Calculated properties

## SeI3 in C2/m, #12
r2SCAN+rVV10 results
atomic volume: 40.3 Å3/atom

## K2Mn3F8 in C2/m, #12
r2SCAN+U results
atomic volume: 16.6 Å3/atom

## SrMgVF6 in P-31c, #163
r2SCAN+U results
atomic volume: 14.2 Å3/atom

## CaPt2In7 in I4/mmm, #139
r²SCAN results
atomic volume: 23.7 Å3/atom